Simulation summary

## slab model of the orthorhombic Pca21 HfO$_2$ (001) surface (free-standing, 6 cation layers), [001] polar axis, fluorine replacing oxygen 2 for 1, 2 O replaced per 26 Å² on each face, face polarity from the unrelaxed cut
HSE06 on r²SCAN+rVV10 geometries results
remark: not checked against measurements
E(parent bulk) − E(monoclinic P21/c bulk): 72.4 meV per cation

## a-SiO$_2$ (4.1 OH/nm²), MoO2Cl2 adsorbed on a full inhibitor layer of CF3COOH (bound by CF3COOH + OH* → C2O2F3* + H2O; 3.4 per nm²), cell footprint 1.45 nm²
transition-state theory on optB88-vdW//r²SCAN+rVV10 results
remark: not checked against measurements; one patch of a glass that a learned potential made; the slab has a lower form; with estimated vibrations
log10 of the first-order rate constant for molecular desorption in s⁻¹ at 250 °C: 12.7